First-principles data

r2SCAN gives strontium substituting for sodium (site 1 of 2) in Cl6KNa2Sb (space group R3, No. 146) (substituted fraction x = 1/8) a total spin magnetic moment of the cell of 1 μB and a maximum site-projected spin moment of 0.136 μB.
rVV10 predicts that hafnium substituting for calcium in davemaoite (CaO3Si) (space group Pm-3m, No. 221) (substituted fraction x = 1/8) (remark: doubtful: the moment doesn't fit the electron count, so bands are partly filled on this k-mesh) has a total spin magnetic moment of the cell of 1.52 μB and a maximum site-projected spin moment of 1.001 μB.
r2SCAN+D3(BJ)-ATM gives copper substituting for zinc in Ag2O4SiZn (space group Pc, No. 7) (substituted fraction x = 1/4) a total spin magnetic moment of the cell of 1 μB and a maximum site-projected spin moment of 0.646 μB.
r2SCAN predicts that gallium substituting for zinc in ZnAu2F8 (zinc gold fluoride) (space group P2_1/c, No. 14) (substituted fraction x = 1/4) has a total spin magnetic moment of the cell of 0.999 μB and a maximum site-projected spin moment of 0.116 μB.
PBEsol gives magnesium substituting for lead in beta-O2Pb (25% Mg-doped) a total spin magnetic moment of the cell of 2 μB and a maximum site-projected spin moment of 0.320 μB.
PBEsol gives gadolinium substituting for scandium (site 1 of 2) in cubic O3Sc2 (space group Ia-3, No. 206) (substituted fraction x = 1/16) a total spin magnetic moment of the cell of 7 μB and a maximum site-projected spin moment of 6.823 μB.
r2SCAN+rVV10 predicts that neutral chlorine on the bromine site (site 2 of 3) in Br3ClOs (space group Cc, No. 9) (calculated in a cell of 30 atoms) has a total spin magnetic moment of the cell of 12 μB and a maximum site-projected spin moment of 1.188 μB.
r2SCAN+D4 gives phosphorus substituting for sulfur (site 1 of 3) in Ag2BiAlS4 (silver bismuth aluminum sulfide) (space group Pmn2_1, No. 31) (6.25% P-doped) a total spin magnetic moment of the cell of 1 μB and a maximum site-projected spin moment of 0.219 μB.
r2SCAN+D3(BJ) predicts that a neutral missing potassium atom in RbKAuSb (rubidium potassium gold antimonide) (space group Ama2, No. 40) (calculated in a cell of 32 atoms) has a total spin magnetic moment of the cell of 0.998 μB and a maximum site-projected spin moment of 0.080 μB.
optB88-vdW+U gives silver substituting for tin in berndtite (S2Sn) (space group P-3m1, No. 164) (substituted fraction x = 1/9) a total spin magnetic moment of the cell of 0.991 μB and a maximum site-projected spin moment of 0.159 μB.
r2SCAN+D3(BJ)-ATM predicts that lithium substituting for selenium (site 1 of 2) in ε-GaSe (substituted fraction x = 1/16) (remark: doubtful) has a total spin magnetic moment of the cell of 1 μB.
HISS predicts that K substituting for Ba in Ba2TiRuO6 (space group Cmmm) (1 in 6) has a total spin magnetic moment of the cell of 7 μB and a maximum site-projected spin moment of 1.594 μB.
HSE06 predicts that Na substituting for Pt in 1T-PtS2 (space group P-3m1) (1 in 9) (remark: doubtful) has a total spin magnetic moment of the cell of 0.000 μB and a maximum site-projected spin moment of 0.000 μB.
r2SCAN gives a neutral missing nitrogen atom in C4CdHgN4S4 (space group P1, No. 1) (calculated in a cell of 28 atoms) a total spin magnetic moment of the cell of 1 μB and a maximum site-projected spin moment of 0.279 μB.
r2SCAN+rVV10 predicts that a neutral missing palladium atom (next to 1 Co and 11 Pd) in CoPd8 intermetallic (space group I4/mmm, No. 139) (calculated in a cell of 27 atoms) (remark: doubtful) has a total spin magnetic moment of the cell of 13.47 μB.
HSE06 gives boron substituting for nitrogen in LiUN2 (lithium uranium nitride) (space group I4_1/amd, No. 141) (substituted fraction x = 1/16) a total spin magnetic moment of the cell of 6 μB and a maximum site-projected spin moment of 0.915 μB.